According to HSE06-D3(BJ)//r2SCAN+rVV10, the reaction Hf(acac)4* → Hf vacancy + Hf(acac)4(g) at a top Hf atom (originally bonded to already come out onto the surface, 6.3 Å from its site, and has 6 F) on m-HfO2(-111) fluorinated to 18.3 F per nm² (on a reconstructed surface, cell area 1.31 nm²) (remark: not checked against measurements; a state may be metastable; crowded by its periodic images; the surface has many rebuilt forms, and lower ones may exist; the surface is metastable, as it has a lower form) has an energy to desorb the etch product of 4.04 eV.
At the RPBE//r2SCAN+rVV10 level, the reaction Zr(acac)4* → Zr vacancy + Zr(acac)4(g) at a top Zr atom (originally bonded to 6 F) on (100) crystal plane of beta-phase ZrF4, as a surface (cell area 1.54 nm²) (remark: not checked against measurements; a state may be metastable; crowded by its periodic images) shows an energy to desorb the etch product of -1.77 eV.